Interstitial Fe in W [Pm-3n] was studied in r²SCAN (remark: not checked against measurements), where its solution energy of Fe relative to bulk Fe equals 5.31 eV.

Within PBEsol on r2SCAN geometries, Rh_i in hexagonal Ti [No. 194] (remark: not checked against measurements) is found to have a solution energy of Rh relative to bulk Rh of 0.54 eV.

Within r²SCAN, P_i in tetragonal MoSi2 (molybdenum silicide) [No. 139] (most stable site, P next to 4 Si and 4 Mo, P taken from PH3 with release of H2) (remark: not checked against measurements) is found to have a heat of solution without zero-point correction of 5.72 eV and a zero-point-corrected energy of solution ΔE_sol of 5.56 eV.

Within r²SCAN, an additional gallium atom in the amorphous W39Si23N38 matrix (relaxed from the largest voids, mean over sites) (remark: not checked against measurements; a learned potential made the glass; the glass settled further at some sites) is found to have a solution energy relative to bulk Ga of 0.10 eV.

Within r2SCAN+rVV10 on rescaled r2SCAN geometries, the bound P–vacancy pair, with the vacancy on the Co site, in cubic CoSi2 (cobalt silicide) [No. 225] (P next to 8 Si, including the vacancy's formation, P taken from P2 gas, removed Co referred to the pure element) (remark: not checked against measurements) is found to have a heat of solution without zero-point correction of 0.28 eV and a solution energy including r2SCAN zero-point energy of 0.31 eV.

an additional sodium atom in the amorphous Mo2C matrix (relaxed from the largest voids, mean over sites) was studied in RPBE on r2SCAN geometries (remark: not checked against measurements; a learned potential made the glass), where its solution energy relative to bulk Na equals 3.00 eV.

He trapped at a vacancy of Hf in HfN [Fm-3m] (He next to 6 N, including the vacancy's formation, He taken from He gas, removed Hf referred to the pure element) was studied in PBEsol on rescaled r2SCAN geometries (remark: not checked against measurements), where its heat of solution without zero-point correction equals 2.86 eV and its solution energy including r2SCAN zero-point energy equals 2.95 eV.

Sn_W in cubic WN (tungsten nitride) [No. 221] (rich limits set by the pure elements or spontaneous vacancies, ignoring other compounds) was studied in r²SCAN (remark: not checked against measurements), where its heat of solution of bulk tin at the W-rich limit equals 4.16 eV and its heat of solution of bulk tin at the N-rich limit equals 3.20 eV.